Q: What does RPA@PBEsol give for the Fe-Co compound Fe2Co3 (R-3m) (remark: doubtful: it includes the strain energy of another functional's geometry)?
A: The E_form is -0.09 eV per atom.

Q: What does PET-OMat-S (machine-learned potential) give for NbRuSi (niobium ruthenium silicide) (Pnma)?
A: The E_form is -0.67 eV per atom.